DFT results

Compound  System  Functional  Remark  Quadrupole coupling C_Q of ¹⁷O [MHz]
amorphous InGaZnO<sub>4</sub> quenched at 270 K/ps  O atom (bonded to 2 In, 1 Ga and 1 Zn; 3.19 Å from the defect) at an O vacancy holding one H (charge +1; as H on metal; the missing O was bonded to 2 In and 2 Zn; nearest metals Zn at 1.7 Å, Zn at 2.0 Å, In at 2.1 Å, In at 3.0 Å and In at 3.5 Å)  LAK on r2SCAN geometries  such values missed their lab check; a learned potential made the glass; the sign means little, as η is near 1  -1.24